First-principles data

| crystal | case | functional | remark | result |
|---|---|---|---|---|
| clean (100) surface of TiN | reaction ZrCp(NMe2)3 → Zr(NMe2)3* + C5H5* (ZrCp(NMe2)3 = (cyclopentadienyl)tris(dimethylamido)zirconium), surface cell area 1.16 nm² | r2SCAN+rVV10 | this method missed its lab check on barriers; crowded by its periodic images; from a constrained structure, not a true saddle | activation energy Ea referenced to the adsorbed state 1.19 eV |
| amorphous HfO2 with 6.7 OH per nm² | reaction [C8H17S]* + HfCp(NMe2)3 → NMe2* + [C8H17S]Hf(C5H5)(NMe2)2 (HfCp(NMe2)3 = (cyclopentadienyl)tris(dimethylamido)hafnium) at a full inhibitor layer of 1-octanethiol (bound by OctSH + OH* → C8H17S* + H2O; 4.2 per nm²), 1.19 nm² cell | r2SCAN+rVV10 | not checked against measurements; from a constrained structure, not a true saddle; one patch of a glass that a learned potential made | ETS − E(separated reactants) 3.45 eV; activation energy Ea referenced to the adsorbed state 4.16 eV |